Relaxed structures from a DFT study of Ga on Ge's site next to interstitial H in Ge (Fd-3m)

They can include metastable forms and reference structures, such as a clean host or a free molecule. Learned potentials proposed many of the starting structures, and made any amorphous part.

A periodic cell (GaGe255H), relaxed in HSE06:
257
Lattice="-11.372 11.372 11.372 11.372 -11.372 11.372 11.372 11.372 -11.372" pbc="T T T"
Ge 8.526 8.527 -8.527
Ge 11.36 11.358 -8.527
Ge 7.106 7.105 -7.106
Ge 12.792 7.107 -7.107
Ge 9.951 9.941 -7.097
Ge 7.098 12.794 -7.097
Ge 8.528 5.685 -5.685
Ge 14.213 5.686 -5.687
Ge 5.685 8.528 -5.685
Ge 11.37 8.521 -5.68
Ge 8.527 11.37 -5.685
Ge 5.678 14.213 -5.68
Ge 12.793 4.264 -4.264
Ge 9.95 7.102 -4.26
Ge 7.106 9.949 -4.263
Ge 12.792 9.949 -4.264
Ge 4.259 12.793 -4.26
Ge 9.948 12.791 -4.262
Ge 7.106 15.635 -4.264
Ge 8.529 2.843 -2.843
Ge 14.215 2.844 -2.842
Ge 5.685 5.685 -2.844
Ge 11.372 5.683 -2.84
Ge 8.53 8.528 -2.843
Ge 5.685 11.373 -2.843
Ge 2.84 14.215 -2.84
Ge 12.795 1.425 -1.417
Ge 4.268 4.251 -1.427
Ge 9.951 4.262 -1.42
Ge 15.637 4.265 -1.422
Ge 7.109 7.107 -1.422
Ge 12.793 7.107 -1.421
Ge 9.951 9.95 -1.421
Ge 4.264 9.952 -1.422
Ge 1.419 12.794 -1.42
Ge 7.107 12.794 -1.421
Ge 4.264 15.636 -1.421
Ge 1.422 18.48 -1.422
Ge 8.529 -0.001 0.001
Ge 14.215 0 0.002
Ge 5.693 2.844 0.001
Ge 11.372 2.843 0.001
Ge 17.057 2.84 -0.003
Ge 8.531 5.687 -0.001
Ge 14.215 5.685 0
Ge 2.908 5.751 -0.02
Ge 0.001 8.536 0.002
Ge 11.373 8.529 0
Ge 5.711 8.554 -0.003
Ge 2.844 11.374 -0.001
Ge 8.537 11.38 -0.001
Ge 0 14.215 0.001
Ge 5.686 14.216 0
Ge 2.842 17.058 0
H 0.735 3.579 0.735
Ge 12.793 -1.422 1.422
Ge 4.268 1.415 1.409
Ge 9.951 1.422 1.42
Ge 15.637 1.42 1.423
Ge 21.274 1.373 1.447
Ge 7.113 4.266 1.424
Ge 12.795 4.261 1.419
Ge 18.478 4.262 1.42
Ge 4.305 7.148 1.43
Ge 9.952 7.107 1.421
Ge 1.423 9.955 1.424
Ge 7.122 9.965 1.424
Ge -1.421 12.794 1.42
Ge 4.264 12.795 1.421
Ge 1.418 15.638 1.419
Ge -1.423 18.48 1.423
Ge 1.419 21.321 1.42
Ge 1.644 4.487 1.646
Ge 8.528 -2.843 2.843
Ge 14.213 -2.845 2.844
Ge 5.685 -0.002 2.843
Ge 11.372 0.002 2.841
Ge 17.056 -0.003 2.845
Ge 8.531 2.841 2.845
Ge 14.215 2.842 2.843
Ge 19.887 2.831 2.845
Ge 5.698 5.69 2.848
Ge 11.372 5.679 2.837
Ge 17.057 5.683 2.841
Ge 2.847 8.541 2.848
Ge 8.533 8.531 2.843
Ge -0.002 11.374 2.845
Ge 5.688 11.376 2.843
Ge -2.841 14.215 2.841
Ge 2.836 14.215 2.837
Ge -0.001 17.058 2.843
Ge 2.84 19.9 2.841
Ge 2.908 2.821 2.908
Ge -0.022 5.751 2.909
Ge 7.106 -4.264 4.263
Ge 12.792 -4.265 4.265
Ge 4.262 -1.423 4.263
Ge 9.95 -1.418 4.26
Ge 15.634 -1.423 4.266
Ge 1.408 1.415 4.269
Ge 7.109 1.42 4.265
Ge 12.793 1.421 4.265
Ge -1.428 4.251 4.269
Ge 4.305 4.271 4.306
Ge 9.952 4.263 4.265
Ge 15.636 4.263 4.265
Ge 1.428 7.148 4.306
Ge 7.115 7.112 4.27
Ge 12.794 7.096 4.254
Ge -1.423 9.952 4.265
Ge 4.269 9.958 4.27
Ge 9.952 9.95 4.264
Ge -4.261 12.793 4.26
Ge 1.42 12.795 4.265
Ge 7.107 12.795 4.264
Ge -1.422 15.636 4.265
Ge 4.253 15.637 4.254
Ge 8.526 -5.685 5.685
Ge 5.685 -2.843 5.686
Ge 11.37 -2.838 5.679
Ge 2.842 -0.002 5.686
Ge 8.53 -0.001 5.686
Ge 14.214 -0.001 5.687
Ge 0.001 2.844 5.694
Ge 5.711 2.839 5.712
Ge 11.373 2.842 5.687
Ge -2.845 5.685 5.686
Ge 2.847 5.69 5.698
Ge 8.533 5.685 5.689
Ge 14.215 5.684 5.685
Ge -5.686 8.528 5.686
Ge 5.688 8.531 5.689
Ge 11.371 8.511 5.669
Ge -0.004 8.554 5.712
Ge -2.844 11.373 5.686
Ge 2.842 11.376 5.689
Ge 8.529 11.372 5.686
Ge -5.681 14.213 5.679
Ge -0.001 14.216 5.687
Ge 5.668 14.214 5.669
Ge 4.262 -4.264 7.107
Ge 9.951 -4.255 7.099
Ge 15.634 -4.267 7.107
Ge 7.106 -1.421 7.107
Ge 12.792 -1.422 7.107
Ge 4.264 1.42 7.11
Ge 9.951 1.421 7.108
Ge 1.423 4.266 7.113
Ge 7.122 4.266 7.123
Ge 12.793 4.264 7.108
Ge -7.107 7.105 7.107
Ge -1.423 7.107 7.11
Ge 4.269 7.112 7.116
Ge 9.952 7.106 7.108
Ge -4.264 9.949 7.107
Ge 12.794 9.923 7.081
Ge 1.423 9.965 7.123
Ge 7.109 9.952 7.109
Ge -7.098 12.794 7.099
Ge -1.422 12.794 7.108
Ge 4.263 12.795 7.108
Ge 9.948 12.791 7.11
Ge -4.265 15.635 7.107
Ge 7.08 15.637 7.081
Ge 5.684 -5.685 8.527
Ge 11.36 -5.685 8.516
Ge 2.842 -2.843 8.529
Ge 8.527 -2.843 8.528
Ge 14.214 -2.844 8.528
Ge 0 -0.001 8.529
Ge 5.685 -0.001 8.53
Ge 11.372 0 8.529
Ge -2.844 2.843 8.53
Ge 2.844 2.841 8.532
Ge 8.537 2.841 8.538
Ge -5.686 5.685 8.529
Ge -0.002 5.687 8.532
Ge 5.688 5.685 8.534
Ge 11.373 5.686 8.53
Ge -8.528 8.527 8.527
Ge -2.844 8.528 8.531
Ge 2.842 8.531 8.534
Ge 8.529 8.528 8.53
Ge 11.384 11.339 8.497
Ge -5.686 11.37 8.528
Ge -0.002 11.38 8.538
Ge 5.685 11.372 8.53
Ge 8.496 14.227 8.497
Ge 9.902 -7.083 9.903
Ge 12.78 -4.261 9.945
Ge 9.948 -1.42 9.949
Ge 9.948 9.952 9.949
Ge -4.263 12.791 9.949
Ge 7.109 12.791 9.949
Ge 7.098 -4.255 9.952
Ge 4.259 -1.418 9.951
Ge 1.419 1.422 9.952
Ge 7.107 1.421 9.952
Ge -1.421 4.262 9.952
Ge 4.264 4.263 9.953
Ge 9.954 4.266 9.955
Ge -4.261 7.102 9.951
Ge 1.42 7.107 9.953
Ge 7.107 7.106 9.953
Ge -7.098 9.941 9.952
Ge -1.422 9.95 9.952
Ge 4.263 9.95 9.953
Ga 11.107 -8.794 11.108
Ge 8.515 -5.685 11.361
Ge 5.678 -2.838 11.371
Ge 2.84 0.002 11.373
Ge 8.528 0 11.373
Ge 0 2.843 11.373
Ge 5.686 2.842 11.374
Ge -2.841 5.683 11.373
Ge 2.836 5.679 11.373
Ge 8.529 5.686 11.374
Ge -5.681 8.521 11.371
Ge -0.001 8.529 11.374
Ge 5.668 8.511 11.372
Ge 11.368 8.528 11.369
Ge 8.496 11.339 11.385
Ge -8.528 11.358 11.361
Ge 4.264 -4.265 12.793
Ge 9.944 -4.261 12.781
Ge 1.421 -1.422 12.794
Ge 7.106 -1.422 12.793
Ge -1.418 1.425 12.796
Ge 4.264 1.421 12.794
Ge -4.265 4.264 12.794
Ge 1.418 4.261 12.795
Ge 7.107 4.264 12.794
Ge -7.108 7.107 12.793
Ge -1.422 7.107 12.794
Ge 4.253 7.096 12.795
Ge -4.265 9.949 12.793
Ge 7.08 9.923 12.795
Ge 2.843 -2.845 14.214
Ge 8.527 -2.844 14.215
Ge 0.001 0 14.216
Ge 5.686 -0.001 14.215
Ge -2.843 2.844 14.216
Ge 2.842 2.842 14.216
Ge -5.688 5.686 14.214
Ge -0.001 5.685 14.216
Ge 5.684 5.684 14.216
Ge 7.106 -4.267 15.635
Ge 4.265 -1.423 15.635
Ge 1.422 1.42 15.638
Ge -1.423 4.265 15.638
Ge 4.264 4.263 15.637
Ge 2.844 -0.003 17.057
Ge -0.003 2.84 17.058
Ge 2.84 5.683 17.058
Ge 1.419 4.262 18.479
Ge 2.844 2.831 19.888
Ge 1.446 1.373 21.275

A periodic cell (GaGe255H), relaxed in r2SCAN:
257
Lattice="-11.3521 11.3521 11.3521 11.3521 -11.3521 11.3521 11.3521 11.3521 -11.3521" pbc="T T T"
Ge 8.511 8.512 -8.512
Ge 11.339 11.34 -8.514
Ge 7.094 7.093 -7.094
Ge 12.769 7.095 -7.095
Ge 9.934 9.925 -7.086
Ge 7.086 12.772 -7.086
Ge 8.513 5.675 -5.675
Ge 14.188 5.676 -5.677
Ge 5.674 8.513 -5.676
Ge 11.35 8.507 -5.671
Ge 8.512 11.35 -5.676
Ge 5.669 14.188 -5.671
Ge 12.77 4.257 -4.257
Ge 9.933 7.09 -4.253
Ge 7.093 9.932 -4.256
Ge 12.769 9.931 -4.257
Ge 4.252 12.771 -4.253
Ge 9.93 12.768 -4.255
Ge 7.093 15.607 -4.257
Ge 8.513 2.838 -2.839
Ge 14.19 2.839 -2.838
Ge 5.674 5.675 -2.84
Ge 11.352 5.674 -2.836
Ge 8.514 8.513 -2.839
Ge 5.675 11.353 -2.839
Ge 2.835 14.19 -2.836
Ge 12.772 1.423 -1.415
Ge 4.26 4.244 -1.425
Ge 9.933 4.255 -1.419
Ge 15.609 4.257 -1.42
Ge 7.096 7.094 -1.42
Ge 12.771 7.094 -1.419
Ge 4.256 9.934 -1.42
Ge 9.933 9.933 -1.419
Ge 1.417 12.772 -1.419
Ge 7.094 12.772 -1.419
Ge 4.256 15.609 -1.419
Ge 1.419 18.448 -1.42
Ge 8.513 -0.001 0
Ge 14.19 0 0.001
Ge 5.683 2.839 0.001
Ge 11.352 2.838 0.001
Ge 17.027 2.835 -0.003
Ge 2.901 5.74 -0.021
Ge 8.515 5.677 -0.001
Ge 14.19 5.675 -0.001
Ge 0 8.521 0.001
Ge 5.701 8.539 -0.004
Ge 11.353 8.514 -0.001
Ge 2.838 11.354 -0.001
Ge 8.522 11.361 -0.001
Ge 0 14.19 0.001
Ge 5.675 14.191 -0.001
Ge 2.837 17.029 -0.001
H 0.731 3.57 0.732
Ge 12.77 -1.419 1.419
Ge 4.26 1.413 1.406
Ge 9.933 1.419 1.417
Ge 15.609 1.418 1.42
Ge 21.24 1.375 1.439
Ge 7.099 4.258 1.421
Ge 12.772 4.254 1.416
Ge 18.446 4.254 1.417
Ge 4.296 7.135 1.426
Ge 9.934 7.095 1.418
Ge 1.42 9.938 1.421
Ge 7.109 9.948 1.421
Ge -1.419 12.771 1.417
Ge 4.256 12.773 1.418
Ge 1.416 15.61 1.416
Ge -1.421 18.448 1.42
Ge 1.416 21.284 1.417
Ge 1.641 4.48 1.642
Ge 8.513 -2.838 2.837
Ge 14.188 -2.84 2.838
Ge 5.674 -0.002 2.837
Ge 11.352 0.002 2.836
Ge 17.026 -0.002 2.84
Ge 8.515 2.837 2.839
Ge 14.19 2.837 2.838
Ge 19.853 2.826 2.838
Ge 5.687 5.681 2.843
Ge 11.352 5.67 2.832
Ge 17.027 5.673 2.836
Ge 2.842 8.526 2.843
Ge 8.518 8.516 2.837
Ge -0.002 11.354 2.839
Ge 5.678 11.356 2.837
Ge -2.837 14.19 2.836
Ge 2.831 14.19 2.832
Ge -0.002 17.029 2.838
Ge 2.835 19.866 2.836
Ge 2.901 2.816 2.902
Ge -0.022 5.74 2.902
Ge 12.771 7.085 4.247
Ge 4.246 15.61 4.247
Ge 7.094 -4.256 4.255
Ge 12.769 -4.257 4.257
Ge 4.254 -1.421 4.255
Ge 9.933 -1.416 4.252
Ge 15.606 -1.42 4.258
Ge 1.405 1.413 4.261
Ge 7.096 1.418 4.257
Ge 12.771 1.419 4.257
Ge -1.426 4.244 4.261
Ge 4.296 4.264 4.297
Ge 9.934 4.256 4.257
Ge 15.608 4.256 4.257
Ge 1.425 7.135 4.297
Ge 7.102 7.1 4.262
Ge -1.421 9.934 4.257
Ge 4.261 9.94 4.262
Ge 9.934 9.933 4.256
Ge -4.254 12.771 4.252
Ge 1.417 12.773 4.257
Ge 7.094 12.772 4.256
Ge -1.42 15.609 4.257
Ge 8.511 -5.675 5.674
Ge 5.674 -2.838 5.675
Ge 11.35 -2.833 5.669
Ge 2.836 -0.002 5.675
Ge 8.514 -0.001 5.675
Ge 14.188 0 5.677
Ge 0 2.839 5.684
Ge 5.7 2.834 5.701
Ge 11.352 2.837 5.676
Ge -2.841 5.675 5.675
Ge 2.842 5.68 5.688
Ge 8.518 5.675 5.679
Ge 14.19 5.674 5.675
Ge -5.677 8.513 5.675
Ge -0.005 8.539 5.701
Ge 5.678 8.516 5.678
Ge 11.351 8.498 5.66
Ge -2.84 11.353 5.675
Ge 2.836 11.356 5.679
Ge 8.514 11.352 5.675
Ge -5.672 14.188 5.669
Ge -0.001 14.191 5.676
Ge 5.659 14.19 5.66
Ge 4.254 -4.256 7.094
Ge 15.606 -4.259 7.094
Ge 9.934 -4.248 7.087
Ge 7.093 -1.418 7.094
Ge 12.769 -1.419 7.094
Ge 4.256 1.418 7.097
Ge 9.933 1.419 7.095
Ge 1.42 4.258 7.1
Ge 7.109 4.259 7.11
Ge 12.77 4.257 7.095
Ge -7.095 7.093 7.094
Ge -1.421 7.094 7.097
Ge 4.261 7.1 7.103
Ge 9.934 7.094 7.095
Ge -4.257 9.932 7.094
Ge 1.42 9.948 7.11
Ge 7.096 9.934 7.096
Ge 12.771 9.907 7.07
Ge -7.087 12.772 7.087
Ge -1.42 12.772 7.095
Ge 4.256 12.772 7.095
Ge 9.93 12.769 7.096
Ge -4.258 15.607 7.094
Ge 7.069 15.609 7.07
Ge 5.674 -5.675 8.512
Ge 11.339 -5.676 8.502
Ge 2.836 -2.838 8.514
Ge 8.512 -2.838 8.513
Ge 14.188 -2.839 8.512
Ge 0 -0.001 8.514
Ge 5.675 -0.001 8.515
Ge 11.352 0 8.513
Ge -2.839 2.838 8.514
Ge 2.838 2.837 8.516
Ge 8.522 2.837 8.523
Ge -5.676 5.675 8.514
Ge -0.002 5.677 8.516
Ge 5.678 5.675 8.518
Ge 11.353 5.676 8.514
Ge -8.513 8.512 8.512
Ge -2.84 8.513 8.515
Ge 2.836 8.516 8.518
Ge 8.514 8.513 8.514
Ge 11.363 11.321 8.483
Ge -5.677 11.35 8.513
Ge -0.002 11.361 8.523
Ge 5.674 11.352 8.514
Ge 8.482 14.202 8.483
Ge 9.888 -7.075 9.889
Ge 12.757 -4.254 9.927
Ge 7.086 -4.248 9.934
Ge 4.252 -1.416 9.933
Ge 9.93 -1.417 9.931
Ge 1.417 1.419 9.934
Ge 7.094 1.419 9.934
Ge -1.419 4.255 9.934
Ge 4.256 4.256 9.935
Ge 9.936 4.258 9.937
Ge -4.254 7.09 9.933
Ge 1.417 7.095 9.935
Ge 7.094 7.094 9.935
Ge -7.087 9.925 9.934
Ge -1.42 9.933 9.934
Ge 4.256 9.933 9.935
Ge 9.93 9.934 9.931
Ge -4.256 12.768 9.931
Ge 7.096 12.769 9.931
Ga 11.093 -8.773 11.093
Ge 8.501 -5.676 11.34
Ge 11.348 8.514 11.349
Ge -8.515 11.34 11.34
Ge 5.669 -2.833 11.351
Ge 2.835 0.002 11.353
Ge 8.513 0 11.352
Ge 0 2.838 11.352
Ge 5.675 2.837 11.353
Ge -2.837 5.674 11.352
Ge 2.831 5.67 11.352
Ge 8.513 5.676 11.354
Ge -5.672 8.507 11.351
Ge -0.001 8.514 11.353
Ge 5.659 8.498 11.352
Ge 8.482 11.321 11.364
Ge 4.256 -4.257 12.77
Ge 9.926 -4.254 12.758
Ge 1.418 -1.419 12.771
Ge 7.093 -1.419 12.77
Ge -1.416 1.423 12.773
Ge 4.256 1.419 12.771
Ge -4.258 4.257 12.771
Ge 1.416 4.254 12.772
Ge 7.094 4.257 12.771
Ge -7.096 7.095 12.77
Ge -1.42 7.094 12.771
Ge 4.246 7.085 12.772
Ge -4.258 9.931 12.77
Ge 7.069 9.907 12.772
Ge 2.838 -2.84 14.189
Ge 8.512 -2.839 14.189
Ge 0.001 0 14.19
Ge 5.676 0 14.189
Ge -2.839 2.839 14.19
Ge 2.837 2.837 14.191
Ge -5.678 5.676 14.189
Ge -0.002 5.675 14.191
Ge 5.674 5.674 14.191
Ge 7.093 -4.259 15.607
Ge 4.257 -1.42 15.607
Ge 1.419 1.418 15.61
Ge -1.421 4.257 15.61
Ge 4.256 4.256 15.609
Ge 2.839 -0.002 17.027
Ge -0.004 2.835 17.028
Ge 2.835 5.673 17.028
Ge 1.416 4.254 18.446
Ge 2.838 2.826 19.854
Ge 1.438 1.375 21.241
